First-principles data

LiLuO2 (space group R-3m); HSE06 hybrid DFT; computed Eg (direct) 4.59 eV; mass density 6.23 g cm⁻³
LiLuN4Sn2 (space group No. 10); r2SCAN meta-GGA; total magnetic moment per atom 0.0 μ_B/atom